Calculated properties

compound & space group & system & theory & volume per atom [Å^3/atom] \\
\hline
PtTe5 & Cmmm & at 3 GPa & r2SCAN+rVV10 & 27.7 \\
L10 NiPd & P4/mmm & - & EAM (force field) & 13.1 \\
SrLi2SiTe4 & I-42m & - & PBEsol+D3(BJ) & 27.2 \\
TaMo2SiC4 & P3m1 & - & hybrid DFT (HSE06) & 12.1 \\